{"compound": "InCu2Se2S", "space_group": "#9", "method": "DFT (r2SCAN)", "remark": "metallic, and in good metals electrons carry most of the heat", "bulk/shear modulus ratio": 3.23, "longitudinal elastic wave velocity (vl) [km s⁻¹]": 4.26, "shear-wave speed cs [km s⁻¹]": 1.99, "mean sound velocity vm [km s⁻¹]": 2.24, "Debye temperature TD [K]": 239, "κph,min [W/(m K)]": 0.59}
{"compound": "K2PtI6O18", "space_group": "#148", "method": "DFT (r2SCAN)", "bulk/shear modulus ratio": 1.32, "longitudinal elastic wave velocity (vl) [km s⁻¹]": 3.32, "shear-wave speed cs [km s⁻¹]": 2.04, "mean sound velocity vm [km s⁻¹]": 2.25, "Debye temperature TD [K]": 269, "κph,min [W/(m K)]": 0.66}
{"compound": "GeSi2Se6", "space_group": "#15", "method": "r²SCAN+rVV10", "bulk/shear modulus ratio": 1.54, "longitudinal elastic wave velocity (vl) [km s⁻¹]": 3.44, "shear-wave speed cs [km s⁻¹]": 2.03, "mean sound velocity vm [km s⁻¹]": 2.25, "Debye temperature TD [K]": 226, "κph,min [W/(m K)]": 0.48}
{"compound": "SnAu2Dy2", "space_group": "#136", "method": "DFT (r2SCAN)", "remark": "metallic, and in good metals electrons carry most of the heat", "bulk/shear modulus ratio": 2.31, "longitudinal elastic wave velocity (vl) [km s⁻¹]": 3.39, "shear-wave speed cs [km s⁻¹]": 1.77, "mean sound velocity vm [km s⁻¹]": 1.98, "Debye temperature TD [K]": 207, "κph,min [W/(m K)]": 0.48}
{"compound": "C14H15NO3S", "space_group": "P21", "method": "r²SCAN+rVV10", "bulk/shear modulus ratio": 2.25, "longitudinal elastic wave velocity (vl) [km s⁻¹]": 3.61, "shear-wave speed cs [km s⁻¹]": 1.91, "mean sound velocity vm [km s⁻¹]": 2.13, "Debye temperature TD [K]": 299, "κph,min [W/(m K)]": 0.91}
{"compound": "C2H8Cl2CoN4S2", "space_group": "#9", "method": "r²SCAN+rVV10", "bulk/shear modulus ratio": 2.30, "longitudinal elastic wave velocity (vl) [km s⁻¹]": 3.56, "shear-wave speed cs [km s⁻¹]": 1.87, "mean sound velocity vm [km s⁻¹]": 2.09, "Debye temperature TD [K]": 268, "κph,min [W/(m K)]": 0.75}
{"compound": "La4InAl", "space_group": "C2/m", "method": "DFT (r2SCAN)", "remark": "metallic, and in good metals electrons carry most of the heat", "bulk/shear modulus ratio": 1.65, "longitudinal elastic wave velocity (vl) [km s⁻¹]": 3.30, "shear-wave speed cs [km s⁻¹]": 1.91, "mean sound velocity vm [km s⁻¹]": 2.12, "Debye temperature TD [K]": 201, "κph,min [W/(m K)]": 0.40}
{"compound": "AgMnP2O8", "space_group": "#2", "method": "r²SCAN+U", "bulk/shear modulus ratio": 0.93, "longitudinal elastic wave velocity (vl) [km s⁻¹]": 4.59, "shear-wave speed cs [km s⁻¹]": 3.05, "mean sound velocity vm [km s⁻¹]": 3.34, "Debye temperature TD [K]": 427, "κph,min [W/(m K)]": 1.1}